formula, space group, system, functional, result
TiCoB3, Cmcm, -, r2SCAN, E_f -0.75 eV/atom
Mg3RhPd2(110) surface, "P4/mmm, tetragonal", "top layer Mg3RhPd2, then Mg3RhPd2", r2SCAN, work function Φ 4.19 eV